Computed values

r²SCAN predicts that cubic NaMn$_3$V$_4$O$_{12}$ in No. 204 has a largest atomic moment of 3.50 μB, a magnetisation of 1.07 T, a size of the spin polarisation at Fermi level of 100 % and a lead of parallel spins over the best other order of 21 meV per magnetic atom.
r²SCAN gives the tetragonal MnNiAl$_2$ (1 1 0) surface in No. 123 a surface energy of 1.76 J/m2.
G0W0 from r²SCAN, before the exciton gives orthorhombic Al$_4$SiC$_4$ in No. 62 a calculated band gap by G0W0, before the exciton of 2.33 eV.
Measurements on BaSe (Fm-3m) find a formation enthalpy of -89 kcal/mol (298.15 K). r²SCAN+rVV10 predicts that NaCl-type BaSe has a formation energy of -2.40 eV/atom.